First-principles data

Within r2SCAN+rVV10, C6H2F4 [P2_1/c, monoclinic] is found to have a hole effective mass along a of 1.5 mₑ, an effective mass of holes along c* of 24 mₑ and a hole effective mass along b of 31 mₑ. C5H2Br2S3 [P21/c] was studied in r2SCAN+rVV10, where its mh* at 16° from [101] equals 4.5 mₑ, its hole effective mass along b equals 9.2 mₑ and its mh* at 9° from [10−1] equals 9.7 mₑ. PbBiO(PO4) [P-1] was studied in r2SCAN, where its mh* at 19° from [1−1−1] equals 1.8 mₑ, its mh* (19° from c) equals 4.4 mₑ and its mh* at 22° from [111] equals 8.5 mₑ. Within r2SCAN, Ba2Cu3O6 [P2/m, monoclinic] is found to have a mh* (10° from c) of 1.8 mₑ and a mh* (10° from a*) of 6.5 mₑ.